| Crystal | Space group | Method | Result | measured |
|---|---|---|---|---|
| InAlAsSb | P3m1, no. 156 | PBE+D3(BJ) | Hill shear modulus 26.77 GPa; E_VRH 68.80 GPa; elastic constant C11 92.68 GPa; elastic constant C12 38.38 GPa; elastic constant C13 26.54 GPa; elastic constant C33 111.8 GPa | - |
| cubic ZrO2 | Fm-3m | DFT-PBE | Hill shear modulus 102.9 GPa; E_VRH 269.4 GPa; elastic constant C12 93.88 GPa; elastic constant C44 60.18 GPa; Poisson's ratio (Voigt–Reuss–Hill average) 0.310 | Young's modulus 210 GPa (cubic), C12 110 GPa (cubic, single crystal, Y2O3-stabilised, 4-20 wt% Y2O3), C44 60 GPa (cubic, single crystal, Y2O3-stabilised, 4-20 wt% Y2O3), Poisson's ratio 0.31 (cubic, 298 K); ZrO2 (monoclinic, P21/c): shear modulus 97 GPa (polycrystal, extrapolated to zero porosity) |